Calculated properties

According to rev-vdW-DF2, the dissociation step H₂(a) → 2 H(a) over Ru(101̄5) with a Cp ligand density of 2.4 nm⁻² (simulation cell of 1.69 nm² in the surface plane) (remark: not checked against measurements; the search may have missed a lower arrangement of the layer) has a reaction energy (each species adsorbed separately) of -0.65 eV.
At the ωB97M-V//r2SCAN+rVV10 level, the ligand transfer O* + SOCl2 → O-SOCl* + Cl*, which hands Cl to a top Y atom (originally bonded to 5 O) on clean Y₂O₃(111) surface of the bixbyite phase (lateral cell area of 1.94 nm²) (remark: not checked against measurements; the ligand ends on another atom) shows a reaction energy (from the separated reactants to the product, at the best site found) of -4.32 eV.
At the rev-vdW-DF2 level, the Br-transfer step from adsorbed MoOBr₂ to the Mo(110) surface, MoOBr₂* → MoOBr* + Br* (remark: this method puts whole depositions too far uphill) shows a reaction energy (each species adsorbed separately) of -0.77 eV.
According to RPBE//rev-vdW-DF2, the SiN(CH₃)₂* + H* → HN(CH₃)₂* + Si* step on the Si-terminated (112) facet of tetragonal MoSi₂ (remark: not checked against measurements) has a reaction energy (each species adsorbed separately) of -0.20 eV.
According to optB88-vdW//rev-vdW-DF2, the surface step CH₂NH(ads) → CHNH(ads) + H(ads) on CsCl-structured RuSi(110) with mixed Ru/Si termination (remark: not checked against measurements) has a reaction energy (each species adsorbed separately) of 0.19 eV.
According to RPBE//rev-vdW-DF2, the reaction CH3C(CH2)NCH* → CH2C(CH2)NCH* + H* on Si-terminated CoSi2(111) (remark: not checked against measurements) has a reaction energy (each species adsorbed separately) of 0.43 eV.
At the ωB97M-V//r2SCAN+rVV10 level, the reaction BuSH → SBu* + H* (by S-H scission, opening one of the surface's Si-N bonds; BuSH = butanethiol) on β-Si₃N₄(0001) slab carrying 6.0 OH and 6.0 NH surface groups per nm² (lateral cell area: 1.50 nm²) (remark: not checked against measurements; the slab has a lower form) shows a reaction energy (from the separated reactants to the adsorbed products) of 1.06 eV.
At the RPBE//rev-vdW-DF2 level, the loss of one H atom from adsorbed SiH₃ to the Si/Ti-terminated Ti₅Si₃(0001) surface, leaving SiH₂* and H* (remark: not checked against measurements; the program warned about an electronic state; its magnetic state may differ from rev-vdW-DF2's) shows a reaction energy (each species adsorbed separately) of -0.50 eV.
At the ωB97M-V//r2SCAN+rVV10 level, the reaction GeH2(g) → GeH2* (addition to dangling bonds; the Ge atom bridges the two sites) at the two atoms of one dimer (bare Ge and bare Ge) on otherwise H-covered Si(001)-2×1 (2.36 nm² cell) (remark: not checked against measurements) shows a reaction energy (from the separated reactants to the product) of -2.54 eV.
At the HSE06-D3(BJ)//r2SCAN+rVV10 level, the reaction HfCl4 → HfCl3* + Cl* at a full inhibitor layer of (dimethylamino)trimethylsilane (bound by SiMe3(NMe2) → SiC3H9* + C2H6N*; 0.8 per nm²) on unpassivated a-HfO₂ slab without adsorbates (lateral cell area: 1.19 nm²) (remark: not checked against measurements; one patch of a glass that a learned potential made) shows a reaction energy (from the separated reactants to the adsorbed products) of -3.71 eV.
At the rev-vdW-DF2//r2SCAN+rVV10 level, the reaction MoCl5 → MoCl5* (between the inhibitors) at a full inhibitor layer of 1-hexyne (bound by BuCCH → C6H9* + ½ H2; 5.6 per nm²) on pristine TiN(100) (lateral cell area: 1.78 nm²) (remark: not checked against measurements; other bonds change too; the inhibitors move aside, over an unknown barrier) shows a reaction energy (from the separated reactants to the adsorbed products) of -1.95 eV.
According to ωB97M-V//r2SCAN+rVV10, the reaction N-H* + HfCp(NMe2)3 → N-Hf(C5H5)(NMe2)2* + HNMe2 (HfCp(NMe2)3 = (cyclopentadienyl)tris(dimethylamido)hafnium) on a-Si₂N₂O with NH₂, OH and NH surface densities of 1.7, 3.4 and 3.4 nm⁻² (lateral cell area: 1.18 nm²) (remark: not checked against measurements; its edge-sharing tetrahedra may be unusually reactive; one patch of a glass that a learned potential made; the slab has a lower form) has a reaction energy (from the separated reactants to the adsorbed products) of -1.31 eV, a reaction energy (from the separated reactants to the separated products) of -0.98 eV and a desorption energy of the gaseous product of 0.33 eV.
At the rev-vdW-DF2 level, the H-transfer step from adsorbed CHCHCHCCHO to the Ir(111) surface, CHCHCHCCHO* → CCHCHCCHO* + H* (remark: not checked against measurements) shows a reaction energy (each species adsorbed separately) of -0.01 eV.
According to rev-vdW-DF2, the reaction Ti(CH3CH(CH3)O)(CH3C(CH3)O)* → Ti(CH3CH(CH3)O)* + CH3C(CH3)O* on Al-terminated Al3Ti(110) (remark: this method puts whole depositions too far uphill; the program warned about an electronic state) has a reaction energy (each species adsorbed separately) of 1.06 eV.
According to r2SCAN+rVV10//rev-vdW-DF2, the reaction chd* → cyclo[CH2CHCHCHCHCH]* + H* on Ni(111) (chd: 1,3-cyclohexadiene) (remark: not checked against measurements) has a reaction energy (each species adsorbed separately) of -0.64 eV.
At the RPBE//rev-vdW-DF2 level, Al(CH₃)₂Cl* → Al(CH₃)Cl* + CH₃* on the Al-terminated γ-TiAl (110) surface (remark: this method puts whole depositions too far uphill) shows a reaction energy (each species adsorbed separately) of -0.13 eV.
According to rev-vdW-DF2, the reaction Al(N(CH3)2)* + H* → Al* + HN(CH3)2* on Al-terminated Al3Ta(110) (remark: this method puts whole depositions too far uphill) has a reaction energy (each species adsorbed separately) of -0.33 eV.
At the optB88-vdW//r2SCAN+rVV10 level, the reaction O-H* + Mo(NtBu)2(NMe2)2 → O-Mo(NtBu)(NHtBu)(NMe2)2* (Mo(NtBu)2(NMe2)2 = bis(tert-butylimido)bis(dimethylamido)molybdenum) on OH-terminated amorphous SiO₂ (4.1 OH nm⁻²) (lateral cell area: 1.45 nm²) (remark: not checked against measurements; one patch of a glass that a learned potential made; the reference surface relaxed to a lower form; the slab has a lower form) shows a reaction energy (from the separated reactants to the adsorbed products) of -2.03 eV.
At the RPBE//rev-vdW-DF2 level, SiBr₂N(CH₃)₂(ads) → N(CH₃)₂(ads) + SiBr₂(ads) on TaSi₂(101̄2) with Si termination (remark: not checked against measurements) shows a reaction energy (each species adsorbed separately) of 0.27 eV.
According to optB88-vdW//rev-vdW-DF2, the reaction of adsorbed WH with adsorbed H to give adsorbed W and adsorbed H₂ on the (110) surface of tungsten (remark: this method puts whole depositions too far uphill) has a reaction energy (each species adsorbed separately) of 0.76 eV.
According to optB88-vdW//r2SCAN+rVV10, the reaction [C4H9S]* + Ti(NMe2)4 → NMe2* + [C4H9S]Ti(NMe2)3 (Ti(NMe2)4 = tetrakis(dimethylamido)titanium) at a full inhibitor layer of butanethiol (bound by BuSH + OH* → C4H9S* + H2O; 2.7 per nm²), less one molecule per cell, on OH-terminated amorphous TiO₂ (4.1 OH nm⁻²) (lateral cell area: 1.46 nm²) (remark: not checked against measurements; one patch of a glass that a learned potential made) has a reaction energy (from the separated reactants to the separated products) of 0.23 eV.
According to RPBE//rev-vdW-DF2, the reaction Rh(acac)3* + H* → Rh(acac)2* + Hacac* on Rh(111) (Hacac: acetylacetone (enol), acac: acetylacetonate) (remark: this method puts whole depositions too far uphill) has a reaction energy (each species adsorbed separately) of -0.27 eV.
At the PBE0-D3(BJ) on r2SCAN+rVV10 geometries level, the reaction La-O + H2O → La-OH + H-O of one molecule with one La-O bond in amorphous LaAlO₃ network (at one representative 2.48 Å La–O bond, attacked La coordinated by 8 O, leaving O by 4 La at 94°, 98° and 147° to that bond) (remark: the same calculation in r2SCAN+rVV10 missed its lab check on reaction energies; a learned potential made the glass; other bonds change too; the search is unsure in glasses with a metal; the attacked bond doesn't fully break) shows a reaction energy (from the free gas and the empty glass, negative if favourable) of -0.43 eV.
At the r2SCAN+rVV10//rev-vdW-DF2 level, the reaction Al(CH3)2Cl* → Al(CH3)2* + Cl* on Al-terminated θ-CuAl2(001) (remark: this method puts whole depositions too far uphill) shows a reaction energy (each species adsorbed separately) of 0.33 eV.